{"compound": "Ruddlesden-Popper SrLa₂Al₂O₇", "method": "r²SCAN", "electron density of states mass [m_e]": 0.96, "effective density of conduction states at 300 K [per cm³]": 2.4e+19, "distance to the next conduction band [eV]": 1.62, "hole mass [m_e]": 1.8, "hole density of states mass [m_e]": 3.6, "effective density of valence states at 300 K [per cm³]": 1.7e+20}
{"compound": "beta-OsP4", "space_group": "P-1", "method": "r²SCAN", "electron density of states mass [m_e]": 1.7, "effective density of conduction states at 300 K [per cm³]": 5.4e+19, "distance to the next conduction band [eV]": 0.16, "hole mass [m_e]": 0.66, "hole density of states mass [m_e]": 1.4, "effective density of valence states at 300 K [per cm³]": 4.3e+19}
{"compound": "Mg₅TiO₄(BO₃)₂", "space_group": "Pmc2₁", "method": "r²SCAN", "electron density of states mass [m_e]": 11, "effective density of conduction states at 300 K [per cm³]": 9e+20, "distance to the next conduction band [eV]": 0.00, "hole mass [m_e]": 2.3, "hole density of states mass [m_e]": 6.3, "effective density of valence states at 300 K [per cm³]": 4e+20}
{"compound": "V₄O₅F₇", "space_group": "P2₁", "method": "r²SCAN+U", "electron density of states mass [m_e]": 14, "effective density of conduction states at 300 K [per cm³]": 1.3e+21, "distance to the next conduction band of its spin [eV]": 0.00, "hole mass [m_e]": 8.0, "hole density of states mass [m_e]": 12, "effective density of valence states at 300 K [per cm³]": 1e+21}
{"compound": "Tl3Bi2PuTe6", "space_group": "C2/m", "method": "r²SCAN+rVV10", "electron density of states mass [m_e]": 10, "effective density of conduction states at 300 K [per cm³]": 8.2e+20, "distance to the next conduction band of its spin [eV]": 0.00, "hole mass [m_e]": 0.80, "hole density of states mass [m_e]": 0.95, "effective density of valence states at 300 K [per cm³]": 2.3e+19}
{"compound": "C₁₂H₉Br₂IN₂Zn", "space_group": "P-1", "method": "r²SCAN+rVV10", "electron density of states mass [m_e]": 4.6, "effective density of conduction states at 300 K [per cm³]": 2.5e+20, "distance to the next conduction band [eV]": 0.05, "hole mass [m_e]": 7.8, "hole density of states mass [m_e]": 7.2, "effective density of valence states at 300 K [per cm³]": 4.8e+20}
{"compound": "C₁₀H₆CaN₄O₄", "space_group": "I4₁/amd", "method": "r²SCAN+rVV10", "electron density of states mass [m_e]": 7.2, "effective density of conduction states at 300 K [per cm³]": 4.8e+20, "distance to the next conduction band [eV]": 0.00, "hole mass [m_e]": 7.7, "hole density of states mass [m_e]": 14, "effective density of valence states at 300 K [per cm³]": 1.3e+21}
{"compound": "C₁₄H₉NOS", "space_group": "P2₁", "method": "r²SCAN+rVV10", "electron density of states mass [m_e]": 7.1, "effective density of conduction states at 300 K [per cm³]": 4.8e+20, "distance to the next conduction band [eV]": 0.00, "hole mass [m_e]": 15, "hole density of states mass [m_e]": 9.2, "effective density of valence states at 300 K [per cm³]": 7e+20}
{"compound": "NaPuCl₆", "space_group": "Fm-3m", "method": "r²SCAN+rVV10", "electron density of states mass [m_e]": 18, "effective density of conduction states at 300 K [per cm³]": 1.8e+21, "distance to the next conduction band of its spin [eV]": 0.26, "hole mass [m_e]": 12, "hole density of states mass [m_e]": 7.3, "effective density of valence states at 300 K [per cm³]": 5e+20}
{"compound": "PuP₅", "space_group": "P2₁/m", "method": "r²SCAN", "electron density of states mass [m_e]": 1.9, "effective density of conduction states at 300 K [per cm³]": 6.8e+19, "distance to the next conduction band of its spin [eV]": 0.16, "hole mass [m_e]": 1.6, "hole density of states mass [m_e]": 1.8, "effective density of valence states at 300 K [per cm³]": 6.1e+19}
{"compound": "KGeAsSe₃", "space_group": "P2₁/m", "method": "r²SCAN+rVV10", "electron density of states mass [m_e]": 1.3, "effective density of conduction states at 300 K [per cm³]": 3.7e+19, "distance to the next conduction band [eV]": 0.29, "hole mass [m_e]": 0.56, "hole density of states mass [m_e]": 2.3, "effective density of valence states at 300 K [per cm³]": 8.7e+19}
{"compound": "C9H7NO2", "space_group": "P21", "method": "r²SCAN+rVV10", "electron density of states mass [m_e]": 8.7, "effective density of conduction states at 300 K [per cm³]": 6.5e+20, "distance to the next conduction band [eV]": 0.00, "hole mass [m_e]": 3.8, "hole density of states mass [m_e]": 7.9, "effective density of valence states at 300 K [per cm³]": 5.6e+20}
{"compound": "RaSr₂S₃", "space_group": "P-3m1", "method": "r²SCAN+rVV10", "electron density of states mass [m_e]": 1.1, "effective density of conduction states at 300 K [per cm³]": 2.8e+19, "distance to the next conduction band [eV]": 1.59, "hole mass [m_e]": 1.0, "hole density of states mass [m_e]": 1.4, "effective density of valence states at 300 K [per cm³]": 3.9e+19}
{"compound": "Tl₆MnNbS₈", "space_group": "P-43m", "method": "r²SCAN+rVV10", "electron density of states mass [m_e]": 0.99, "effective density of conduction states at 300 K [per cm³]": 2.5e+19, "distance to the next conduction band of its spin [eV]": 0.00, "distance to the conduction bottom of the other spin [eV]": 0.75, "hole mass [m_e]": 0.25, "hole density of states mass [m_e]": 0.52}
{"compound": "Dy(IO₃)₃", "space_group": "P2₁/c", "method": "r²SCAN", "electron density of states mass [m_e]": 6.7, "effective density of conduction states at 300 K [per cm³]": 4.3e+20, "distance to the next conduction band [eV]": 0.00, "hole mass [m_e]": 3.9, "hole density of states mass [m_e]": 3.9, "effective density of valence states at 300 K [per cm³]": 1.9e+20}
{"compound": "TlCuSc2S4", "space_group": "Cmcm", "method": "r²SCAN", "electron density of states mass [m_e]": 0.97, "effective density of conduction states at 300 K [per cm³]": 2.4e+19, "distance to the next conduction band [eV]": 0.00, "hole mass [m_e]": 0.68, "hole density of states mass [m_e]": 0.79, "effective density of valence states at 300 K [per cm³]": 1.8e+19}
{"compound": "LiUI4Br2", "space_group": "C2/m", "method": "r²SCAN+rVV10", "electron density of states mass [m_e]": 5.7, "effective density of conduction states at 300 K [per cm³]": 3.4e+20, "distance to the next conduction band of its spin [eV]": 0.04, "hole mass [m_e]": 2.3, "hole density of states mass [m_e]": 3.1, "effective density of valence states at 300 K [per cm³]": 1.4e+20}
{"compound": "Tl₂AtBr", "space_group": "R-3m", "method": "r²SCAN+rVV10", "electron density of states mass [m_e]": 0.36, "effective density of conduction states at 300 K [per cm³]": 5.3e+18, "distance to the next conduction band [eV]": 1.68, "hole mass [m_e]": 0.40, "hole density of states mass [m_e]": 0.65, "effective density of valence states at 300 K [per cm³]": 1.3e+19}
{"compound": "ZnVSi₂O₆", "space_group": "C2/c", "method": "r²SCAN+U", "electron density of states mass [m_e]": 0.50, "effective density of conduction states at 300 K [per cm³]": 8.8e+18, "distance to the next conduction band of its spin [eV]": 2.11, "hole mass [m_e]": 28, "hole density of states mass [m_e]": 17, "effective density of valence states at 300 K [per cm³]": 1.7e+21}
{"compound": "Tl₃TcF₇", "space_group": "Cm", "method": "r²SCAN+rVV10", "electron density of states mass [m_e]": 16, "effective density of conduction states at 300 K [per cm³]": 1.6e+21, "distance to the next conduction band of its spin [eV]": 0.00, "hole mass [m_e]": 8.1, "hole density of states mass [m_e]": 7.6, "effective density of valence states at 300 K [per cm³]": 5.3e+20}
{"compound": "GdRuO3", "space_group": "Pnma", "method": "r²SCAN", "electron density of states mass [m_e]": 5.2, "effective density of conduction states at 300 K [per cm³]": 3e+20, "distance to the next conduction band of its spin [eV]": 0.01, "hole mass [m_e]": 2.4, "hole density of states mass [m_e]": 7.8, "effective density of valence states at 300 K [per cm³]": 5.4e+20}
{"compound": "Na₄P₄O₈N₄H₄·2H₂O", "space_group": "C2/c", "method": "r²SCAN", "electron density of states mass [m_e]": 0.53, "effective density of conduction states at 300 K [per cm³]": 9.6e+18, "distance to the next conduction band [eV]": 1.05, "hole mass [m_e]": 40, "hole density of states mass [m_e]": 15, "effective density of valence states at 300 K [per cm³]": 1.5e+21}
{"compound": "Li₄(OH)₃Br", "space_group": "P2₁/m", "method": "r²SCAN", "electron density of states mass [m_e]": 0.55, "effective density of conduction states at 300 K [per cm³]": 1e+19, "distance to the next conduction band [eV]": 1.48, "hole mass [m_e]": 9.2, "hole density of states mass [m_e]": 8.3, "effective density of valence states at 300 K [per cm³]": 6e+20}
{"compound": "SrSc₂S₄", "space_group": "Cmcm", "method": "r²SCAN", "electron density of states mass [m_e]": 0.69, "effective density of conduction states at 300 K [per cm³]": 1.4e+19, "distance to the next conduction band [eV]": 0.12, "hole mass [m_e]": 1.1, "hole density of states mass [m_e]": 1.3, "effective density of valence states at 300 K [per cm³]": 3.7e+19}